triply charged cation [CeBr(H2O)8]³⁺ in water, tricapped trigonal prismatic, singlet | B3LYP-D4/C-PCM with no outer waters | cerium–bromine bond length: 2.818 angstrom | shortest Ce–O(aqua) bond length: 2.435 angstrom | max. cerium–water bond length r(Ce–O_w): 2.515 angstrom